We ran r2SCAN on an O atom (neighbours Zn at 2.05 Å (which has 4 O), In at 2.09 Å (5 O), In at 2.22 Å (6 O), In at 2.22 Å (6 O); 3.5 Å from the defect) at an O vacancy holding one H (charge -1; as H on metal; the missing O was bonded to 2 In and 1 Zn; nearest metals In at 1.4 Å, In at 2.0 Å, Zn at 3.1 Å, Zn at 3.2 Å and In at 3.7 Å) in amorphous In-Zn oxide (In:Zn = 2:1) (remark: such values missed their lab check; a learned potential made the glass; metals trap two of the electrons, and in HSE06 such forms are almost never as stable as charge +1; includes a lasting rearrangement of the glass) and found that its C_Q (e²qQ/h) of ¹⁷O is -2.33 MHz and its asymmetry parameter η of the electric field gradient tensor is 0.69. We ran r2SCAN on an O atom (bonded to 2 In and 1 Zn; to 2 In and 2 Zn without the defect; 2.64 Å from the defect) at interstitial H (charge -1; as H on metal; nearest metals Zn at 1.7 Å, In at 2.0 Å, Zn at 2.7 Å, In at 2.8 Å and Zn at 2.9 Å) in a-InZnO (In:Zn = 1:2) (remark: such values missed their lab check; a learned potential made the glass; usually not the lowest form at this charge; includes a lasting rearrangement of the glass; the sign means little, as η is near 1) and found that its C_Q (e²qQ/h) of ¹⁷O is -4.23 MHz and its asymmetry parameter η of the electric field gradient tensor is 0.99.